First-principles data

Ag2Ba2Sn in C2/c, #15
functional: PBEsol
Hill shear modulus: 17.59 GPa
isotropic Young's modulus in the Voigt–Reuss–Hill (VRH) scheme: 46.01 GPa
isotropic Poisson ratio (VRH): 0.308
polycrystalline longitudinal sound velocity: 3.036 km s⁻¹
transverse wave speed c_T in a polycrystalline solid: 1.599 km s⁻¹
Debye temperature (elastic): 172.5 K

CoCl3 (cobalt(III) chloride) in P-31m, #162, two-dimensional structure, number of layers: 1
functional: rVV10
energy of cleavage: 0.27 J m-2